TiN (Fm3̄m, No. 225), one I atom captured by the N monovacancy, I next to 6 Ti and 12 N, including the vacancy's formation, I taken from HI with release of H2, removed N referred to the pure element by r2SCAN+rVV10 on rescaled r2SCAN geometries (remark: not checked against measurements; the small cell strains the trapped impurity, raising its energy) => solution energy E_sol excluding zero-point energy 11.60 eV, impurity solution energy after r2SCAN zero-point correction 11.63 eV
MoSi₂ (I4/mmm, No. 139), Ta incorporated on the Mo sublattice (Ta_Mo) by optB86b-vdW on r2SCAN geometries (remark: not checked against measurements; may not be converged with the cell's size) => heat of solution of tantalum (references: bulk Ta and bulk Mo) 0.35 eV
Al₃Ti (I4/mmm, No. 139), one B atom captured by the Al monovacancy, the lowest of the inequivalent Al sites, B next to 4 Ti and 8 Al, including the vacancy's formation, B taken from α-rhombohedral B, removed Al referred to the pure element by r2SCAN+rVV10 on rescaled r2SCAN geometries (remark: not checked against measurements) => solution energy E_sol excluding zero-point energy 1.70 eV
AlN with an amorphous structure, one He atom, at one cell's lowest site, centred 2.1 Å from the nearest atom of the undisturbed glass, closest contact He to Al 2.53 Å by PBE0-D3(BJ) on r2SCAN+rVV10 geometries (remark: not checked against measurements; a learned potential made the glass; bonds of the glass change) => binding energy of the dissolved species in the host (free gas as zero, negative if bound) 0.34 eV
Ge dissolved interstitially in a-SiCN:H with 39% H, charge +1, Fermi level at mid-gap, mean over cells' lowest sites by PBEsol on r2SCAN geometries (remark: not checked against measurements; the glass is a bond-switching model) => incorporation energy with respect to bulk Ge 2.46 eV, solution energy (atomic Ge reference) -1.69 eV
one Ru interstitial in porous carbon-doped oxide (SiCOH) with a methyl-to-Si ratio of 2/3, charge -1, Fermi level at mid-gap, mean over cells' lowest sites by PBEsol on r2SCAN geometries (remark: not checked against measurements; the glass is a bond-switching model) => incorporation energy with respect to bulk Ru 6.22 eV, solution energy (atomic Ru reference) -1.54 eV
hydrogenated amorphous silicon nitride (SiN:H) with 20% H (modelled as Si44N62H26), one NO molecule, at one cell's lowest site, centred 2.97 Å from the nearest atom of the undisturbed glass, closest contact N to H 2.44 Å by r2SCAN+rVV10 (remark: not checked against measurements; the glass is a bond-switching model; the search can miss sites where the gas takes an electron or reacts; a lower site may be missing) => binding energy of the dissolved species in the host (free gas as zero, negative if bound) -0.44 eV, change in zero-point energy on dissolution 0.02 eV
Zr₂Al₂O₇ with an amorphous structure, one H2O molecule, at one cell's lowest site, centred 2.06 Å from the nearest atom of the undisturbed glass, closest contact H to O 1.32 Å by PBE0-D3(BJ) on r2SCAN+rVV10 geometries (remark: not checked against measurements; a learned potential made the glass; bonds of the glass change; for the intact gas, which may also react with the glass) => binding energy of the dissolved species in the host (free gas as zero, negative if bound) -0.69 eV